Calculated properties

[DFT (r2SCAN)] CdZnI4 (space group I41cd): formation energy from the elements = -0.71 eV/atom
[DFT (r2SCAN)] NiSmH3 (space group No. 63): formation energy from the elements = -0.55 eV/atom
[DFT (r2SCAN)] Zn8BeAs6 (space group No. 51): formation energy from the elements = -0.20 eV/atom
[DFT (r2SCAN)] Y2LiS3 (space group No. 12): formation energy from the elements = -2.18 eV/atom
[DFT (r2SCAN)] Al4Ca3SrSi4 (space group No. 187): formation energy from the elements = -0.45 eV/atom
[HSE06+D3] CdCuRbTe2 (space group No. 62): formation energy from the elements = -0.64 eV/atom
[r2SCANh] ordered ZnI2.5Cl0.5 (space group No. 5): formation energy from the elements = -0.68 eV/atom
[r2SCAN+U] WMoO6 (space group P-1): formation energy from the elements = -2.04 eV/atom
[r2SCAN+rVV10] Sn3Bi4Te4 (space group No. 166): formation energy from the elements = -0.17 eV/atom
[DFT (r2SCAN)] ZnHf2N (space group No. 194): formation energy from the elements = -1.06 eV/atom
[DFT (r2SCAN)] GaP3N6 (space group P-1): formation energy from the elements = -0.50 eV/atom
[HSE06+D3] Ga4Se3S (space group P2/m): formation energy from the elements = -0.67 eV/atom